HSEsol gives AgCd26Se26At (Cm) a computed E_gap of 1.16 eV.
DFT (r2SCAN) gives orthorhombic CoSmGe2 (Cmcm) a ΔEf of -0.61 eV per atom.
r2SCAN+U predicts that triclinic Fe5CuO9 (P-1) has a maximum local magnetic moment of 3.89 μB, a Js of 0.23 T and an energy of the lowest non-ferromagnetic order relative to the ferromagnetic state of -252 meV per magnetic atom.
DFT (r2SCAN) predicts that tetragonal In5Ti2 (P4/mbm) has an average volume per atom of 21.6 Å³/atom.